Calculated properties

Formula & Method & Result \\
\hline
Ag with 0.2% Bi, 80 nm grains and Σ5(100) twist boundaries & PBE with saddles & activation energy Q$_{GB}$ for silver self-diffusion at the as-annealed coverage 0.585 eV; residual solute concentration in the matrix 0.163 at%; E$_{seg}$ -0.337 eV \\
1% Sn-doped Ag with 200 nm grains and Σ5(310) GBs & PBE with saddles & activation energy Q$_{GB}$ for silver self-diffusion at the as-annealed coverage 0.404 eV; E$_{seg}$ -0.175 eV \\
1% Zr-doped Ag with 200 nm grains and Σ5(310) GBs & PBE saddles and defect formation energies, linear in coverage & activation energy Q$_{GB}$ for silver self-diffusion at the as-annealed coverage 0.914 eV \\
0.08% Sn-doped Ag with 40 nm grains and Σ5(310) GBs & PBE with saddles & activation energy Q$_{GB}$ for silver self-diffusion at the as-annealed coverage 0.327 eV; residual solute concentration in the matrix 0.075 at%; E$_{seg}$ -0.175 eV \\